Calculated properties

DFT-r2SCAN gives cadmium selenocyanate (Cd(SeCN)₂) (space group P2₁/c, No. 14) (remark: without LO-TO splitting) a highest optical phonon frequency at Γ of 2161 cm^-1.
DFT-r2SCAN predicts that Na₅RbB₆O₁₂ (space group C2, No. 5) (remark: without LO-TO splitting) has a highest optical phonon frequency at Γ of 1573 cm^-1.